Formula, Symmetry, System, Theory, Remark, Calculated lowest direct band-gap energy E_dir [eV]
C4H10Cl2N10Zn, No. 15, at 8 GPa, DFT (LDA), -, 4.189
In3VO7, No. 160, -, DFT-r2SCAN, -, 3.272
CdLaCuAsP, No. 8, on the lattice of MgLaCuAsP, DFT-HSE06, -, 1.538
SeOCl2, No. 11, -, PBEsol+D3(BJ), -, 3.425
Cd5Hg2Se7, No. 160, -, DFT-r2SCAN, -, 0.313
PbHg2ZnSe4, No. 160, -, DFT-PBEsol, doubtful: the gap is so narrow that the bands may be crossed or inverted, 0.113
BaPdO3, No. 194, -, DFT-PBEsol, -, 1.668
ordered In0.4Al0.6P0.2As0.8, No. 44, +2% biaxial strain in the (001) plane, DFT-HSE06, -, 1.857
NaAuO2, No. 63, "+3% uniaxial strain along [010], other dimensions held", DFT-PBEsol, -, 1.508
MgPb3Se2Te2, No. 35, -, TASK, -, 1.519
CsLaOTe, R3m, -, DFT-HSE06, -, 1.500
Cd4OS3, No. 31, "+3% uniaxial strain along [100], other dimensions held", DFT-r2SCAN, -, 1.101